Simulation summary

According to LAK on r²SCAN geometries, an O atom (bonded to 1 In, 1 Ga and 1 Zn; 3.13 Å from the defect) at an O vacancy (charge 0; the missing O was bonded to 1 In, 1 Ga and 1 Zn; nearest metals In at 1.6 Å, Ga at 1.7 Å, Zn at 1.8 Å, In at 3.7 Å and Zn at 4.0 Å) in InGaZnO4 (amorphous, low density, 4.75 g/cm³) (remark: such values missed their lab check; a learned potential made the glass) has a quadrupole coupling C_Q of ¹⁷O of 4.40 MHz.